Computed values

compound, case, theory, remark, reaction energy of ligand uptake [eV]
"surface-fluorinated α-Al2O3(0001), 10.2 F nm⁻²", "reaction AlI* + F* + HI(g) → AlI2* + HF(g) at a top Al atom (originally bonded to 3 F and 3 O), in a rebuilt form of the surface, 1.37 nm² cell", rev-vdW-DF2//r2SCAN+rVV10, "not checked against measurements; a state may be metastable; the starting site has a lower form; the surface has many rebuilt forms, and lower ones may exist", 0.36
bare anatase TiO2(101) surface, "reaction Ti* + Hhfac(g) → Ti(hfac)* + H* (on O) at a top Ti atom (originally bonded to 5 O), 1.55 nm² cell", rev-vdW-DF2//r2SCAN+rVV10, not checked against measurements, -1.14